Computed values

OH-terminated amorphous Ta2O5 (4.7 OH nm⁻²), tricarbonyl(trimethylenemethane)ruthenium adsorbed on a full inhibitor layer of trimethoxy(propyl)silane (bound by Si(nPr)(OMe)3 + H* → SiC5H13O2* + CH4O; 1.6 per nm²), 1.27 nm² slab cell, gas phase at 10 Pa by transition-state theory on ωB97M-V//r2SCAN+rVV10 (remark: not checked against measurements; one patch of a glass that a learned potential made; the slab has a lower form; with estimated vibrations) => base-10 logarithm of the equilibrium fractional coverage of the intact adsorbate at 250 °C, without reactions -7.5
bare TiN(100) surface, bis(cyclopentadienyl)ruthenium adsorbed on a full inhibitor layer of butanethiol (bound by BuSH → C4H9S* + ½ H2; 5.6 per nm²), less one molecule per cell,, 1.78 nm² slab cell, gas phase at 10 Pa by transition-state theory on optB88-vdW//r2SCAN+rVV10 (remark: not checked against measurements; the reference layer relaxed to a lower form; with estimated vibrations) => base-10 logarithm of the equilibrium fractional coverage of the intact adsorbate at 250 °C, without reactions -6.8